DFT results

At the DFT (PBEsol) level, In<sub>2</sub>Al<sub>2</sub>AsSb<sub>3</sub> [No. 25] shows a mean atomic volume of 30.1 Å³/atom.